Computed values

1. CaBi2O6 in P-31m: r2SCAN ε_s 11
2. InMoO4F in C2/m: r2SCAN ε_s 6
3. monoclinic SrZn2F6 in C2/m: r2SCAN ε_s 8
4. Mg2NiNb2O8 in C2/c: r2SCAN+U and HSE06 ε_s 15
5. monoclinic La2ScAlS6 in P2_1/c: r2SCAN ε_s 22
6. monoclinic NaEr(SO4)2 in P2_1/m: r2SCAN ε_s 7
7. Al2TiBr8 in C2/c: r2SCAN+U+rVV10 and HSE06 ε_s 4
8. hexagonal CaFeOS in P6_3mc: r2SCAN and HSE06 ε_s 11
9. monoclinic BaAg(CO3)2 in C2/c: r2SCAN and HSE06 ε_s 12
10. Ba2GaSbO in P21/m: r2SCAN and r2SCAN+rVV10 ε_s 18
11. cubic Ga7AlAs8 in F-43m: r2SCAN ε_s 13
12. orthorhombic BaEr2S4 in Pnma: r2SCAN ε_s 14
13. tetragonal thorium oxide telluride in P4/nmm: r2SCAN ε_s 22
14. tetragonal In2MoO6 in P4_2/mnm: r2SCAN ε_s 39
15. monoclinic La3AsO3 in C2/m: r2SCAN ε_s 28
16. rhombohedral calcium hexafluoroplatinate(IV) in R-3: r2SCAN ε_s 5